DFT results

Ag1 Fe3 O6 [#193] by r2SCAN+U (remark: the magnetic order is undecided) -> maximum local moment m_max 3.97 Bohr magnetons, volume magnetization μ0M 0.62 T, ferromagnetic stabilization energy relative to the lowest competing magnetic order -40 meV per magnetic atom
La3 Th4 Y4 [#139] by DFT (r2SCAN) -> calculated bandgap energy 0.00 eV